MoRh6Sn in P4/mmm, Ge substituting for Sn, 1 in 4 by BEEF-vdW => D(E) averaged from about 0.4 eV below to about 0.4 eV above EF 0.742 states/eV per atom
HfFe4Al8 in I4/mmm, Zn substituting for Al (12-fold site), 1 in 32 by r2SCAN => D(E) averaged from about 0.4 eV below to about 0.4 eV above EF 0.444 states/eV per atom, spin polarisation near the Fermi level -25.15 %, total spin moment per cell 25.68 Bohr magnetons, largest single-site spin moment (m_max) 1.957 Bohr magnetons
orthorhombic ZnTi₃O in Cmcm, neutral V_Ti defect (site 2 of 2), 30-site supercell by PBEsol => D(E) averaged from about 0.4 eV below to about 0.4 eV above EF 0.755 states/eV per atom
trigonal Zr₂S in P3̄m1 by HSE06 => D(E) averaged from about 0.4 eV below to about 0.4 eV above EF 0.335 states/eV per atom